{"compound": "Al/Rh-terminated RhAl(110) with O in a subsurface interstitial position", "system": "adsorbate density 5.3 O nm⁻² (4/cell), lowest-energy position of the weakest-bound atom for depths from 2.15 to 4.3 Å, remaining adsorbates on the surface", "method": "rev-vdW-DF2", "maximal host-lattice displacement u_max produced jointly by all O atoms in the cell [Å]": 0.63, "total strain energy of the substrate in the simulation cell, arising from all its O atoms [eV]": 2.58}
{"compound": "single silver atom on the (111) face of iridium", "method": "transition-state theory on PBEsol with r²SCAN+rVV10's prefactor", "remark": "the same calculation in r2SCAN+rVV10 missed its lab check on barriers", "hopping rate per path in the easiest direction at 25 °C [s⁻¹]": 1.4e+10, "hopping rate per path in the easiest direction at 100 °C [s⁻¹]": 3.6e+10}
{"compound": "otherwise clean adatom-terminated Ge(111)(2×2)", "system": "reaction Cl* + H* → HCl(g) (recombinative desorption) at an adatom and the nearest rest atom (Ge-Cl and Ge-H), surface supercell of 1.66 nm²", "method": "rev-vdW-DF2//r²SCAN+rVV10", "remark": "r2SCAN+rVV10 missed its lab check on barriers", "E_act [eV]": 1.01, "Ea,rev (from adsorbed products) [eV]": 0.14, "overall energy barrier including desorption (largest rise from any state to a later one) [eV]": 1.14}
{"compound": "4H-silicon carbide", "system": "carbon self-interstitial adjacent to antisite carbon on the silicon sublattice, 4H polytype, charge +1, Cs symmetry, atom: the other of the defect's two C, with 3 C as neighbours", "method": "r²SCAN", "largest principal self-force constant with all other atoms frozen [eV/Å²]": 53.9, "second-largest eigenvalue of the single-atom Hessian (all other atoms frozen) [eV/Å²]": 35.5, "on-site IFC (softest axis, other atoms fixed) [eV/Å²]": 20.8}
{"compound": "adlayer of atomic Si on Mo/Si-terminated tetragonal MoSi2(110)", "system": "A = 1.25 nm²", "method": "rev-vdW-DF2", "eΦ at an adsorbate coverage of 0.8 per nm² [eV]": 4.61, "mean Bader partial charge summed over each adsorbate, at 0.8 adsorbates per square nanometer [e]": 0.07, "eΦ at an adsorbate coverage of 2.4 per nm² [eV]": 4.75, "mean Bader partial charge summed over each adsorbate, at 2.4 adsorbates per square nanometer [e]": -0.01, "eΦ at an adsorbate coverage of 11.2 per nm² [eV]": 4.64, "mean Bader partial charge summed over each adsorbate, at 11.2 adsorbates per square nanometer [e]": -0.02}
{"compound": "hydrogen interstitial (H_i) in a-In-Ga-Zn-O with In:Ga:Zn = 5:1:3", "system": "realization no. 4 of the 168-atom cell", "method": "HSE06 (relaxed in HSE06)", "remark": "a learned potential made the glass; not checked against measurements; the RPA puts such levels lower in energy", "charge transition level ε(+1/-1) below the CBM using the lowest-energy site of each charge state (-1 state restricted to the hydride) [eV]": -1.14, "(+1/-1) charge transition level below the conduction band minimum, between the most stable site of each charge state [eV]": -0.84}
{"compound": "additional iridium atom in the amorphous Ru46W28N26 matrix", "system": "optimized from starting points in the largest free-volume pockets, avg. over sites", "method": "r²SCAN", "remark": "this method missed its lab check; a learned potential made the glass; some hops don't start from their lowest state; single hops understate the barrier to diffusion", "migration barrier of the lowest-energy single hop, relative to its starting site [eV]": 1.19, "E_sol at the saddle point of the easiest hop, referenced to bulk Ir [eV]": 2.17}
{"compound": "non-crystalline In–Ga–Zn oxide with [In]:[Ga]:[Zn] = 2:2:1", "system": "O atom (bonded to 2 In, 1 Ga and 1 Zn; 3.46 Å from the defect) at interstitial H (charge +1; as a hydroxyl; nearest metals Ga at 2.4 Å, In at 2.5 Å, Ga at 2.5 Å, Zn at 2.6 Å and Ga at 2.9 Å)", "method": "r²SCAN", "remark": "not checked against measurements; a learned potential made the glass; without the cell's charged background, about 0.2 eV higher per unit of positive charge; with the core hole its sign may differ", "initial-state contribution to the O 1s binding energy shift from the average over O atoms in the defect-free film [eV]": 0.19, "ΔEB(O 1s, initial state) with respect to the same site in the defect-free cell [eV]": 0.22}